Compound & Symmetry & Method & Remark & Result & measured \\
\hline
fcc Fe & Fm-3m & r2SCAN meta-GGA & not the ground state & magnetic moment per atom 2.83 Bohr magnetons per atom & Fe (fcc, Fm-3m): saturation moment per atom = 2.5 μB (film, metastable fcc, epitaxial, high-spin, lattice constant 3.65 A) \\
wurtzite GaN & P63mc & DFT (PBEsol) & - & calculated Eg 1.70 eV & band gap = 3.3 eV (298 K) \\